Simulation summary

crystal, case, method, remark, "excess energy per surface area (mean of both faces, relative to the crystal) [J/m²]", energy relative to the bulk monoclinic (P21/c) phase [meV per cation]
unsupported 3-cation-layer Hf0.5Zr0.5O2 (011) slab cleaved from the antipolar Pbca phase, "indices in the a, b, c = 10.0, 5.2, 5.1 Å setting, Hf/Zr alternating plane by plane, adsorbate-free", one-shot HSE06 on r2SCAN+rVV10 orbitals and geometries, "not checked against measurements; the film left that phase as it relaxed, and what it became depends on the search", 1.331, 1065.5